1. Sc8NaK7Cl16F16 in Fmm2, (021) slab: r2SCAN meta-GGA surface energy σ 0.39 J m-2
2. AlGeSe in P-3m1, (0001) slab: r2SCAN+D4 surface energy σ 0.10 J m-2
3. α-MoSi2 in I4/mmm, (110) surface: GGA-PBE surface energy σ 2.17 J m-2
4. IrPtGe in Pnma, (102) surface: r2SCAN meta-GGA surface energy σ 1.87 J m-2
5. VRh3 in Pm-3m, (100) surface: r2SCAN+rVV10 surface energy σ 3.22 J m-2
6. intermetallic ThPa3 in Pm-3m, (111) slab: GGA-PBE surface energy σ 1.42 J m-2
7. intermetallic Yb2Pd2Cd in P4/mbm, (100) slab: r2SCAN+rVV10 surface energy σ 1.29 J m-2
8. beta-MoB, (111) slab: r2SCAN+rVV10 surface energy σ 2.98 J m-2
9. LaSeBr in R-3m, (0001) slab: r2SCAN+rVV10 surface energy σ 0.24 J m-2
10. CsRuGe in P4/nmm, (001) surface: GGA-PBE surface energy σ 0.04 J m-2
11. PtB (platinum boride) in Cmcm, (130) slab: r2SCAN meta-GGA surface energy σ 0.21 J m-2
12. RhSeF in C2/m, (100) surface: r2SCAN+rVV10 surface energy σ 0.20 J m-2
13. AgBaN in I4/mmm, (110) surface: r2SCAN+rVV10 surface energy σ 0.79 J m-2
14. AcPdSi in I41md, (101) surface: r2SCAN meta-GGA surface energy σ 1.20 J m-2
15. Mg2SiO4 in Fd-3m, (100) surface, another cut: r2SCAN meta-GGA surface energy σ 1.61 J m-2
16. intermetallic Au2Hg2Pb in I4/mmm, (101) slab: r2SCAN meta-GGA (remark: perhaps lowered by a distortion) surface energy σ 0.37 J m-2
17. RbAu5 in P6/mmm, (30-31) surface: r2SCAN meta-GGA surface energy σ 0.69 J m-2
18. intermetallic HfBeBi in Cmcm, (010) slab: r2SCAN+rVV10 surface energy σ 0.23 J m-2
19. SnGeSeS in P21/m, (100) slab: r2SCAN+rVV10 surface energy σ 0.23 J m-2
20. AcSi2P2N7 in Pmn21, (110) slab: r2SCAN meta-GGA surface energy σ 1.77 J m-2
21. CsLaSe2 (cesium lanthanum selenide) in R-3m, (10-14) slab: r2SCAN+rVV10 surface energy σ 0.41 J m-2
22. Sc3PbH (scandium lead hydride) in Pm-3m, (100) slab: r2SCAN+rVV10 surface energy σ 1.23 J m-2
23. white tin (Sn), (301) slab: r2SCAN meta-GGA (remark: perhaps lowered by a distortion) surface energy σ 0.49 J m-2; vs measured: Sn (I41/amd): mean surface energy 0.68 J/m² (polycrystal)
24. LiNb3O3 (lithium niobium oxide) in Pm-3m, (111) slab: r2SCAN meta-GGA surface energy σ 1.48 J m-2